Computed values

La2YZnO [P4/mmm] / r2SCAN / NN Y–O separation 2.34 Å / NN La–O separation 2.53 Å / NN La–Zn separation 3.44 Å
HfNb4Sb4 [I4/m] / r2SCAN / NN Nb–Sb separation 2.80 Å / NN Hf–Nb separation 3.05 Å
AuIn2Ga2 [P4/mbm] / r2SCAN / NN Ga–Ga separation 2.59 Å / NN Au–Ga separation 2.60 Å / NN In–Ga separation 2.96 Å
W2TeSe3 [P3m1] / r2SCAN+rVV10 / NN W–Se separation 2.53 Å / NN W–Te separation 2.70 Å
Ni2Ga [P63/mmc] / r2SCAN / NN Ni–Ga separation 2.31 Å / NN Ni–Ni separation 2.48 Å
LaNiSn3 [I4mm] / r2SCAN / NN Ni–Sn separation 2.48 Å / NN La–Ni separation 3.38 Å
Ti2RhPd9 [P4/mmm] / r2SCAN / NN Ti–Pd separation 2.68 Å / NN Pd–Pd separation 2.73 Å / NN Rh–Pd separation 2.76 Å
CaF2 [P-62m] / r2SCAN / NN Ca–F separation 2.26 Å
ZrTi2GaC [P4/mmm] / r2SCAN / NN Ti–C separation 2.08 Å / NN Zr–C separation 2.27 Å / NN Zr–Ga separation 2.94 Å
C30H22Cl4CuN8O4 [P-1] / r2SCAN+rVV10 / NN Cu–O separation 1.97 Å
KUO3Br [Cmcm] / r2SCAN / NN U–O separation 1.82 Å / NN K–O separation 2.77 Å / NN O–Br separation 3.10 Å
Sr2MgPt2Sn3 [Cm] / r2SCAN / NN Mg–Pt separation 2.71 Å / NN Pt–Sn separation 2.76 Å / NN Sr–Pt separation 3.17 Å
LiAg2IBr2 [Cmc21] / r2SCAN+rVV10 / NN Li–Br separation 2.48 Å / NN Ag–Br separation 2.68 Å / NN Li–I separation 2.74 Å
Ba3Au4Zn2Al2 [P-3m1] / r2SCAN / NN Au–Al separation 2.51 Å / NN Au–Zn separation 2.62 Å / NN Ba–Au separation 3.41 Å
AgFe2Cl6 [C2] / r2SCAN+U+rVV10 / NN Fe–Cl separation 2.18 Å / NN Ag–Cl separation 2.60 Å
Rb2Rh2US6 [C2/m] / r2SCAN / NN Rh–S separation 2.41 Å / NN U–S separation 2.68 Å / NN Rb–S separation 3.25 Å
La7Pd3 [P63mc] / r2SCAN / NN La–Pd separation 2.96 Å
NaZnAsO4 [P63] / r2SCAN / NN As–O separation 1.69 Å / NN Zn–O separation 1.94 Å / NN Na–O separation 2.31 Å
NbPdTe2 [P21/c] / r2SCAN+rVV10 / NN Pd–Te separation 2.62 Å / NN Nb–Te separation 2.80 Å
YSeCl [Pmmn] / r2SCAN+rVV10 / NN Y–Cl separation 2.66 Å / NN Y–Se separation 2.83 Å
SrPt3As [I4mm] / r2SCAN / NN Pt–As separation 2.37 Å / NN Sr–Pt separation 3.09 Å
SrAl2O4 [P6122] / r2SCAN / NN Al–O separation 1.75 Å / NN Sr–O separation 2.52 Å
C4H16Br6N2Sn [Pnnm] / r2SCAN+rVV10 / NN N–H separation 1.03 Å / NN H–C separation 1.08 Å / NN Sn–Br separation 2.62 Å
Rb3CeP2Se8 [P21/c] / r2SCAN+rVV10 / NN P–Se separation 2.17 Å / NN Ce–Se separation 3.01 Å / NN Rb–Se separation 3.39 Å
CsK2ReO4 [I-4] / r2SCAN / NN Re–O separation 1.82 Å / NN K–O separation 2.69 Å / NN Cs–O separation 2.98 Å
K2PtTe3O12 [R-3m] / r2SCAN / NN Te–O separation 1.89 Å / NN Pt–O separation 2.00 Å / NN K–O separation 2.92 Å
V2CrGe [P42/mmc] / r2SCAN / NN V–V separation 2.32 Å / NN Cr–Cr separation 2.35 Å / NN V–Ge separation 2.62 Å
C14H11NO2 [P-1] / r2SCAN+rVV10 / NN C–H separation 1.08 Å / NN C–O separation 1.22 Å / NN C–N separation 1.33 Å / NN C–C separation 1.38 Å
KPbGeBr5 [C2/c] / r2SCAN+rVV10 / NN Ge–Br separation 2.54 Å / NN Pb–Br separation 2.94 Å / NN K–Br separation 3.22 Å
Rb2InP2S7 [C2/m] / r2SCAN+rVV10 / NN P–S separation 1.98 Å / NN In–S separation 2.55 Å / NN Rb–S separation 3.33 Å
Ba4ZnTiTa2O12 [I41/amd] / r2SCAN / NN Ta–O separation 1.92 Å / NN Ti–O separation 1.97 Å / NN Zn–O separation 2.10 Å / NN Ba–O separation 2.83 Å
Ca2AgMnCl8 [P2/m] / r2SCAN+U+rVV10 / NN Mn–Cl separation 2.50 Å / NN Ag–Cl separation 2.54 Å / NN Ca–Cl separation 2.69 Å